Simulation summary

According to DFT-HSE06, Li7TaO6 (R3) ([11-20]–[1-100] shear strain: +4.5%) (remark: doubtful) has an electron effective mass of 2.17 m_e.

At the r2SCAN+D3(BJ) level, Al6Se5S (P3m1) (+3% biaxial strain in the (0001) plane) shows an electron effective mass of 0.46 m_e.